First-principles data

solid AlF3 (space group R-3c), etch reaction AlF3(s) + C2H6(g) → AlF2(C2H5)(g) + HF(g) / r2SCAN+rVV10 / overall ΔE per removed atom 5.30 eV
gaseous SiPhF3, name: trifluoro(phenyl)silane / ωB97M-V//ωB97X-D3(BJ) / C 2p weight in the hole orbital created by vertical ionization 98 % / root-mean-square radius of the orbital emptied on vertical ionisation 1.8 Å
BN (space group F-43m), interstitial B, in its lowest form at each charge / HSE06 hybrid DFT (remark: not checked against measurements) / relaxation volume of the defect with charge +3, electron chemical potential at the VBM 7.9 Å³ / charge-state +3 relaxation volume, Fermi level pinned to the conduction band edge 9.5 Å³ / formation energy shift per percent of tensile biaxial (001) strain, q = +3, at E_F = E_V -311 meV/% / slope of defect formation energy vs. tensile strain, uniaxial stress along [110], charge +3, Fermi level at the valence band edge -157 meV/%
α-quartz silica (space group No. 154), fluorine–vacancy defect pair (F_{O}–V_{Si}), lowest formation energy configuration for each q / r2SCAN meta-GGA (remark: depends on the cell's size; not checked against measurements) / algebraically smallest eigenvalue of P_ij, the elastic dipole tensor, in the -1 charge state with E_F at the valence-band edge (positive if the crystal expands) -14.3 eV / elastic dipole tensor, middle principal component, q = -1, E_F at VBM, positive if the defect expands the lattice 4.4 eV / largest eigenvalue of the defect force-dipole tensor at charge -1, with the Fermi level at the valence band edge (positive when the defect expands the lattice) 7.1 eV
HfO2 on InGa3Zn2O8 (both amorphous), Ga atom (bonded to 4 O at 1.82 to 1.95 Å; 2.5 Å from the defect's centre; 5.1 Å into the amorphous InGa3Zn2O8 from the interface) at an O vacancy (charge +2; 4.1 Å into the amorphous InGa3Zn2O8 from the interface) in a stack / r2SCAN ΔSCF on HSE06 geometries (remark: atoms' shifts narrowly missed their lab check; one small model of the interface; includes a wider rearrangement of the stack; atoms move off their sites) / ΔE_B(Ga 2p) relative to the same atom in the defect-free system 0.69 eV
gas-phase dissociative electron attachment e⁻ + SiMe3(NEt2) → SiMe2(NEt2)⁻ + CH3 / PBE0-D3(BJ)//ωB97X-D3(BJ) (remark: not checked against measurements) / thermochemical onset at 0 K 2.97 eV
the gas-phase dissociation Pt(MeCp)⁺ → Pt⁺ + MeCp / ωB97M-V//ωB97X-D3(BJ) (remark: not checked against measurements; far from the other functionals) / dissociation energy at 0 K 4.31 eV
the reaction O2* → 2 O* on Ru(0001) precovered with 2.0 tmm per nm², 1.02 nm² cell, tmm: trimethylenemethane / rev-vdW-DF2 (remark: this method missed its lab check on clean surfaces' barriers; any barrier to entering the layer is left out; no saddle, as the path falls straight to the products; the top lies below the separated reactants or products) / E_max of the proposed path vs. gas-phase reactant -2.48 eV
V_O near the interfaces of SiO2 on polar-terminated GaN, 1.2 Å into the amorphous SiO2 from interface 1, the Ga face, (0001), of GaN against SiO2, total charge +1, reaction: H in the O vacancy → the vacancy + H on a nearby anion / r2SCAN + harmonic transition-state theory (remark: one path at one site in one model; the products have a lower arrangement; only H's modes are counted; no tunnelling; not checked against measurements) / kinetic isotope effect on the reverse rate constant, k_H/k_D, at 125 °C 4.9 / kinetic isotope effect on the reverse rate constant, k_H/k_D, at 400 °C 2.7
amorphous InGaZnO_x (In/Ga/Zn molar ratio 2/1/2), O atom (bonded to 1 Ga and 3 Zn; 2.71 Å from the defect) at an O vacancy holding two H (charge +2; as one H on metal and a hydroxyl; the missing O was bonded to 1 In, 1 Ga and 2 Zn; nearest metals Zn at 1.8 Å, Zn at 2.0 Å, Ga at 2.2 Å, In at 2.9 Å and Zn at 3.3 Å) / r2SCAN meta-GGA (remark: such values missed their lab check; a learned potential made the glass) / ¹⁷O quadrupolar coupling constant C_Q -3.72 MHz / electric field gradient asymmetry parameter 0.57
gas-phase dissociation Ru(CO)3(tBu-dad) → Ru(CO)3 + tBu-dad, tBu-dad: 1,4-di-tert-butyl-1,4-diazabutadiene / B2GP-PLYP-D3(BJ)//ωB97X-D3(BJ) (remark: not checked against measurements; spin-contaminated) / 0 K bond dissociation energy 2.57 eV
monoclinic hafnium oxide (space group No. 14), chromium substitutional on hafnium (Cr_{Hf}), charge +2, spin 1, about C1 symmetry, nucleus: Hf with 7 O at 2.03 to 2.24 Å, 3.08 Å from the atom with the most spin / DD-PBE0 on HSE06 geometries (remark: hardly checked against measurements for such a metal; a lower, rearranged state exists; the isotropic part lacks core polarization) / A_iso(¹⁷⁷Hf) 18.7 MHz / ¹⁷⁷Hf dipolar HFC A_dip (A∥ = A_iso + 2A_dip) 1.11 MHz